Computed values

compound, symmetry, system, functional, mean atomic volume [Å³/atom]
AlGa2ZnCa, No. 119, +3% biaxial strain parallel to (001), r2SCAN meta-GGA, 20
SnCdSiO5, No. 15, uniaxial [001] strain of -1.6%, MACE-MPA-0+D3(BJ) (machine-learned potential), 12